{"compound": "Sr2Sc2O5", "space_group": "P4/mmm", "method": "rigid-ion Morse (force field)", "shear modulus (Hill average) [GPa]": 48.81, "Young's modulus (Hill average) [GPa]": 128.8, "elastic constant C11 [GPa]": 219.6, "elastic constant C12 [GPa]": 158.8, "elastic constant C13 [GPa]": 50.58, "elastic constant C33 [GPa]": 164.6}
{"compound": "CaAuAs", "space_group": "I4_1md", "method": "r2SCAN", "density of states within about 0.2 eV of the Fermi level [states/eV per atom]": 0.275, "energy relative to the P-6m2 structure [meV/atom]": 40.96}
{"compound": "LaMnSiN", "space_group": "P4/nmm", "system": "uniaxial strain ε = -3.6% along [001]", "method": "BEEF-vdW", "net moment [μB/atom]": 0.32}
{"compound": "ordered Zr0.5Ti1.5B", "space_group": "P-1", "method": "PET-MAD-S 1.6 (machine-learned potential)", "volume [Å³/atom]": 14.2}